First-principles data

NH<sub>2</sub>/NH-terminated β-Si<sub>3</sub>N<sub>4</sub>(10-10) (4.5 NH<sub>2</sub>/nm², 4.5 NH/nm²), etch step (*N)3SiF + HF(g) → (*N)2SiF2 + *NH (HF breaking the Si-N back bond, with a neighbouring group of the surface as the proton's relay), lateral cell size: 1.32 nm² | transition-state theory on rev-vdW-DF2//r2SCAN+rVV10 (remark: r2SCAN+rVV10 missed its lab check on barriers) | common logarithm of the rate in s⁻¹ per empty site for crossing the barrier from the gas at 1 Torr and 250 °C: -7.7 | common logarithm of the rate in s⁻¹ per empty site for crossing the barrier from the gas at 1 Torr and 600 °C: -3.5 | base-10 logarithm of the first-order rate constant in s⁻¹ for reaction of the adsorbed reactant at 25 °C: -20.5 | base-10 logarithm of the first-order rate constant in s⁻¹ for reaction of the adsorbed reactant at 250 °C: -6.3 | base-10 logarithm of the first-order rate constant in s⁻¹ for reaction of the adsorbed reactant at 600 °C: 1.3
amorphous SiO2 with 1.4 free OH per nm², ligand transfer O* + GeF4 → O-GeF3* + F*, which hands F to a top Si atom (originally bonded to 4 O), 1.45 nm² cell | transition-state theory on RPBE//r2SCAN+rVV10 (remark: not checked against measurements; a higher saddle may lie on the way; one patch of a glass that a learned potential made; the saddle covers only a later part of the step; the site is in a strained three-membered ring; the surface is metastable, as it has a lower form) | log10 of the pseudo-first-order rate constant in s⁻¹ per free site, from the gas at 1 Torr and 150 °C: -12.8 | log10 of the pseudo-first-order rate constant in s⁻¹ per free site, from the gas at 1 Torr and 250 °C: -10.2 | log10 of the pseudo-first-order rate constant in s⁻¹ per free site, from the gas at 1 Torr and 350 °C: -8.4